Compound  Case  Functional  Remark  Electric quadrupole coupling constant C_Q of the O-17 nucleus [MHz]  Electric-field-gradient (EFG) asymmetry η
a-InGaZnO4  O atom (bonded to 2 Ga and 2 Zn; 3.87 Å from the defect) at an O vacancy (charge 0; the missing O was bonded to 2 Ga and 1 Zn; nearest metals Ga at 1.6 Å, Zn at 1.6 Å, Ga at 1.7 Å, Zn at 3.1 Å and In at 3.3 Å)  r2SCAN  such values missed their lab check; a learned potential made the glass  -1.60  0.44